Q: What does revTPSS give for Be12V [I4/mmm]?
A: The density of states within about 0.4 eV of the Fermi level is 0.216 states/eV per atom, the spin polarisation near the Fermi level is -1.99 % and the largest spin moment on one atom is 0.437 μB.

Task: estimate the SevenNet-l3i5 (machine-learned potential) result for SnSi5C6 [Cm, no. 8].
Answer: elastic Debye temperature 808.0 K

In experiments on unstrained CdO (cubic, Fm-3m), the density is 8150 kg/m³ (298 K).
Q: What does DFT (PBEsol) give for CdO [F-43m, no. 216] ((001) plane strained biaxially by -0.75%)?
A: The density is 6.544 g/cm³, the mean distance to the nearest neighbour is 2.196 Å, the shortest distance from O to its first shell of neighbours is 2.196 Å, the longest distance from O to its first shell of neighbours is 2.196 Å and the strain normal to the (001) plane is 1.321 %.

Q: What does HSE06@PBE give for CdZn3Se3Te [Cm] (-3.6% uniaxial strain along [010])?
A: The calculated band gap is 0.97 eV.

Task: estimate the rev-vdW-DF2 result for GaAlBN3 [P3m1, no. 156].
Answer: mean electron mass 0.44 m_e

Q: What does DFT (PBEsol) give for Al4NSb3 [P-4m2, no. 115]?
A: The calculated band gap is 0.00 eV.

Task: estimate the DFT (PBE) result for TaVN2 [P3m1, no. 156] (under 3 GPa pressure).
Answer: density of states within about 0.2 eV of the Fermi level 0.421 states/eV per atom and mean Fermi velocity 2.559 10⁵ m/s

Q: What does DFT (r2SCAN) give for B1 TaC?
A: The density of states within about 0.2 eV of the Fermi level is 0.306 states/eV per atom and the mean Fermi velocity is 9.949 10⁵ m/s.

Task: estimate the DFT (PBEsol) result for W3VO8 [C2/m].
Answer: energy of formation -2.10 eV/atom

Q: What does DFT (r2SCAN) give for CrSi2 [P6422] (-1.2% uniaxial strain along [0001])?
A: The lowest optical phonon at the zone centre (negative if imaginary) is 210.4 cm⁻¹.

Q: What does DFT (PBEsol) give for a sheet of InBCO (remark: doubtful)?
A: The ionization energy is 7.36 eV.

Task: estimate the DFT (PBE) result for KScCd2F8 [Cm, no. 8] (ε_[010] = -0.75%, uniaxial).
Answer: volume 19.5 Å³/atom

Q: What does DFT (LDA) give for Zr4HfSe10 [Immm, no. 71]?
A: The density of states within about 0.4 eV of the Fermi level is 0.736 states/eV per atom.

Task: estimate the WC result for a sheet of VTe2 (remark: doubtful).
Answer: net moment 0.20 μB/atom

Task: estimate the r²SCAN+D3(BJ)-ATM result for In3GaAs3P [Amm2].
Answer: transverse speed of sound in a polycrystal 2.514 km/s and elastic Debye temperature 281.4 K

Q: What does GLLB-SC give for ZnGeH6 [Imma, no. 74]?
A: The mean electron mass is 0.34 m_e.

Task: estimate the rev-vdW-DF2 result for Ge2Si3C3Sn2 [P3m1, no. 156].
Answer: density of states within about 0.2 eV of the Fermi level 0.211 states/eV per atom

Q: What does DFT (r2SCAN) give for In2AlAs2Sb [P3m1, no. 156] (under 1 GPa pressure)?
A: The lowest optical phonon at the zone centre (negative if imaginary) is 35.88 cm⁻¹.

Q: What does rev-vdW-DF2 give for MoAs [I41md, no. 109]?
A: The energy of formation is -0.09 eV/atom.

Task: estimate the DFT (PBE) result for sinoite (Si2N2O).
Answer: calculated band gap 4.93 eV

Task: estimate the PBE+D3(BJ) result for BeCd4Zn3Te8 [Pm, no. 6] ((100) plane strained biaxially by +2%).
Answer: mean electron mass 0.10 m_e

Q: What does PBE+U give for Na2MnCoO3 [P212121, no. 19]?
A: The energy of formation is -1.61 eV/atom.

Task: estimate the optB88-vdW result for Ge3Si3N8 [R3, no. 146].
Answer: mean electron mass 0.42 m_e

Task: estimate the PET-MAD-S 1.6 (machine-learned potential) result for Al4PAs3 [Pmm2, no. 25] ((001) plane strained biaxially by +3%).
Answer: energy relative to the unstrained cell 13.11 meV/atom and mean in-plane stress, positive in tension 3.081 GPa